Relaxed structures from a DFT study of Fe on Ga's site next to S on N's site in GaN (P63mc)

They can include metastable forms, forms that only their symmetry keeps from distorting, and reference structures, such as a clean host or a free molecule. Many lattices were held, and may come from another functional. Learned potentials proposed many of the starting structures, and made any amorphous part.

A supercell with the defect (1 Fe, 77 Ga, 77 N and 1 S atoms, charge +1, net moment 5 μB), relaxed in HSE06:
156
Lattice="11.1438 -2.7574 5.1846 -1.592 -8.2721 10.3692 6.3679 -5.5148 -10.3692" pbc="T T T"
N 7.988 -6.48 -8.418
Ga 6.363 -7.354 -7.772
N 9.55 -7.358 -5.825
N 12.723 -7.356 -5.827
N 6.365 -7.344 -5.824
N 4.75 -4.61 -5.79
Ga 6.375 -9.187 -5.198
Ga 4.769 -6.457 -5.16
Ga 7.961 -6.456 -5.16
Ga 11.136 -6.436 -5.187
N 6.365 -3.679 -3.251
N 6.385 -9.179 -3.248
N 9.549 -9.192 -3.23
N 12.725 -9.195 -3.231
N 15.885 -9.236 -3.236
N 4.773 -6.439 -3.22
N 7.954 -6.434 -3.221
N 11.115 -6.43 -3.235
N 3.181 -3.678 -3.219
Ga 4.781 -10.063 -2.65
Ga 14.292 -10.155 -2.593
Ga 7.961 -10.109 -2.594
Ga 11.135 -10.116 -2.591
Ga 9.539 -7.356 -2.586
Ga 12.677 -7.358 -2.59
Ga 6.367 -7.349 -2.584
Ga 4.778 -4.597 -2.596
Ga 7.957 -4.592 -2.598
Ga 15.681 -7.487 -2.503
N 6.428 -12.901 -0.693
N 4.778 -10.041 -0.693
N 7.958 -10.113 -0.635
N 11.141 -10.11 -0.638
N 14.321 -10.111 -0.642
N 9.55 -7.355 -0.635
N 12.728 -7.353 -0.638
N 3.176 -7.339 -0.637
N 6.373 -7.343 -0.636
N 4.781 -4.597 -0.644
N 7.959 -4.592 -0.647
N 11.145 -4.601 -0.643
N 3.192 -1.848 -0.636
Fe 4.777 -11.948 -0.416
Ga 7.98 -11.95 -0.008
Ga 11.152 -11.946 -0.001
Ga 14.321 -11.949 -0.011
Ga 6.378 -9.176 -0.006
Ga 9.552 -9.191 0.003
Ga 12.73 -9.191 0.002
Ga 4.777 -6.43 -0.004
Ga 7.964 -6.425 -0.004
Ga 11.137 -6.435 0.005
Ga 14.304 -6.427 0.026
Ga 3.189 -3.686 -0.006
Ga 6.369 -3.677 -0.003
Ga 9.552 -3.683 -0.016
Ga 1.602 -0.933 -0.009
S 4.774 -11.95 1.874
N 14.321 -11.936 1.939
N 7.977 -6.418 1.949
N 3.192 -3.699 1.947
N 9.555 -3.688 1.935
N 9.556 -14.709 1.954
N 8.018 -11.95 1.953
N 11.17 -11.942 1.952
N 9.552 -9.191 1.957
N 12.733 -9.185 1.954
N 3.158 -9.142 1.951
N 6.396 -9.145 1.953
N 1.572 -6.416 1.951
N 4.779 -6.433 1.952
N 11.145 -6.433 1.956
N 6.372 -3.677 1.951
Ga 9.609 -12.872 2.595
Ga 12.749 -12.867 2.59
Ga 7.969 -10.106 2.602
Ga 11.147 -10.106 2.594
Ga 14.319 -10.102 2.596
Ga 9.557 -7.351 2.593
Ga 12.731 -7.351 2.598
Ga 3.161 -7.302 2.59
Ga 6.393 -7.306 2.593
Ga 1.586 -4.584 2.586
Ga 4.785 -4.599 2.592
Ga 7.964 -4.59 2.59
Ga 11.145 -4.597 2.588
Ga 3.214 -1.883 2.591
Ga 6.368 -1.843 2.589
Ga 6.603 -13.002 2.682
Ga 4.776 -9.839 2.682
N 14.27 -15.656 4.489
N 9.56 -12.867 4.549
N 12.742 -12.869 4.549
N 1.597 -10.114 4.546
N 11.143 -10.111 4.547
N 6.369 -7.352 4.546
N 9.553 -7.352 4.547
N 3.184 -7.348 4.542
N 12.732 -7.347 4.549
N 1.595 -4.589 4.537
N 4.776 -4.598 4.544
N 7.952 -4.604 4.544
N 11.143 -4.588 4.547
N 6.394 -12.88 4.581
N 4.775 -10.082 4.581
N 7.959 -10.111 4.552
Ga 12.717 -14.708 5.174
Ga 4.774 -11.949 5.165
Ga 7.983 -11.938 5.212
Ga 11.15 -11.946 5.189
Ga 14.323 -11.93 5.176
Ga 3.165 -9.176 5.209
Ga 6.385 -9.18 5.211
Ga 9.556 -9.189 5.187
Ga 12.728 -9.182 5.183
Ga 1.596 -6.424 5.173
Ga 4.777 -6.432 5.185
Ga 7.961 -6.438 5.184
Ga 11.141 -6.431 5.184
Ga 3.187 -3.681 5.187
Ga 6.364 -3.679 5.182
Ga 9.54 -3.688 5.173
N 12.675 -14.708 7.135
N 11.144 -11.948 7.142
N 3.178 -9.19 7.149
N 9.55 -9.192 7.141
N 7.951 -6.458 7.136
N 1.609 -6.426 7.123
N 4.776 -6.437 7.136
N 11.137 -6.426 7.139
N 7.962 -11.943 7.152
N 6.368 -9.198 7.151
Ga 0.041 -7.375 7.718
Ga 9.551 -12.869 7.778
Ga 12.73 -12.865 7.782
Ga 1.593 -10.115 7.785
Ga 4.772 -10.117 7.772
Ga 7.963 -10.107 7.788
Ga 11.138 -10.109 7.779
Ga 3.191 -7.351 7.78
Ga 6.359 -7.362 7.777
Ga 9.552 -7.357 7.778
N 4.775 -10.115 9.723
N 7.963 -10.108 9.741
N 11.145 -10.11 9.737
N 3.198 -7.354 9.732
N 6.368 -7.353 9.725
N 9.554 -7.351 9.735
Ga 11.141 -11.955 10.357
Ga 3.188 -9.194 10.365
Ga 6.359 -9.189 10.354
Ga 9.554 -9.189 10.369
N 11.147 -11.966 12.307
N 6.355 -9.183 12.306
N 9.556 -9.188 12.348
Ga 7.925 -10.13 12.9
